First-principles data

Cd₉Sb₄As₂ (C2/m, No. 12); HSE06+D3; atomic volume: 25.7 Å3/atom
Hf₃Si (I4̄, No. 82); r2SCAN; atomic volume: 19.8 Å3/atom
Ba₂CuTaTe₅ (P1, No. 1); r2SCAN; atomic volume: 34.2 Å3/atom
Na7CaTi8Te16 (P-3m1); r2SCAN; atomic volume: 27.0 Å3/atom
AuIn₂GaO₅ (C2/m, No. 12); r2SCAN; atomic volume: 13.6 Å3/atom
SeO (P1, No. 1); r²SCAN+rVV10; atomic volume: 17.5 Å3/atom
Ta₃Ir₃Bi₂ (Cm, No. 8); r²SCAN+rVV10; atomic volume: 20.8 Å3/atom
Ca5Fe6O14 (R-3); r2SCAN; atomic volume: 13.8 Å3/atom